Calculated properties

Compound; Space group; System; Method; Remark; Result; measured
YbCu2Si2; I4/mmm; (100) surface, 7.8 Å film; r²SCAN+SOC; doubtful: it includes the strain energy of another functional's geometry; surface energy 1.64 J/m²; -
GaIn2BSb4; Pm, No. 6; -; DFT (PBEsol); -; volume 28.4 Å³ per atom; -
WAl3; Pmm2; -; r2SCAN meta-GGA; -; "lattice constant a 2.759 Å; lattice constant b 4.577 Å; lattice constant c 4.810 Å"; -
Cr2CoB2; P4/mbm; -; DFT (PBEsol); -; "elastic constant C13 267.1 GPa; elastic constant C33 411.9 GPa; elastic constant C44 249.0 GPa; largest spin moment on one atom 0.321 μB; Poisson's ratio (Hill average) 0.265; longitudinal speed of sound in a polycrystal 8.799 km/s"; -
Al2Sc; P63/mmc, No. 194; (10-10) slab, 4.6 Å film; HISS; -; calculated band gap 0.00 eV; bulk Al2Sc (C15 (Cu2Mg type), Fd-3m): band gap = 0 eV (a metal, no gap)
V; -; film with its surfaces parallel to the (111) planes, about 8 Å thick, with Ta for the outermost V; DFT (PBEsol); -; density of states within about 0.2 eV of the Fermi level 1.490 states/eV per atom; -
LaYZn2In2; P-3m1; (11-20) surface, 7.0 Å film; r2SCAN meta-GGA; -; calculated band gap 0.00 eV; -
SrBaSe2O8; R-3, No. 148; N(O) center (3-fold site), 1 in 32; r2SCAN meta-GGA; -; "net spin moment of the cell 1 μB; largest spin moment on one atom 0.638 μB"; -
Al2MnV; F-43m, No. 216; (110) slab, 8.3 Å film; HSE06 hybrid DFT; doubtful; largest spin moment on one atom 3.822 μB; -
Sn2In3AgS8; R3m, No. 160; Br(S) center (next to 1 Ag, 2 In and 1 Sn), 1 in 16; r2SCAN meta-GGA; doubtful: the average over energy may be far from the value at the Fermi level itself, and can even change the other way; density of states within about 0.4 eV of the Fermi level 0.066 states/eV per atom; -
WTaN; P31m, No. 157; C(N) center (site 2 of 2), 1 in 9; HSE06 hybrid DFT; -; density of states within about 0.4 eV of the Fermi level 0.348 states/eV per atom; -
SnAg2MgTe3Se; Cm, No. 8; -; HSE06 hybrid DFT; -; energy of mixing from MgAg2SnTe4 and MgAg2SnSe4 in the I-42m structure 6.342 meV/atom; -
FeMnS2; P-4m2, No. 115; -; rVV10; doubtful; volume 18.0 Å³ per atom; -
AlAuTi; F-43m, No. 216; Pb(Al) center, 1 in 8; HSE06 hybrid DFT; -; "calculated widest gap near the Fermi level 0.919 eV; calculated gap between filled and empty levels 0.000 eV"; -
Sc3Si5; P1, No. 1; -; v2-sregTM; -; density of states within about 0.4 eV of the Fermi level 0.312 states/eV per atom; -
orthorhombic CoSe2; Pnnm, No. 58; Ni(Co) center, 1 in 8; r2SCAN meta-GGA; -; density of states within about 0.4 eV of the Fermi level 0.736 states/eV per atom; -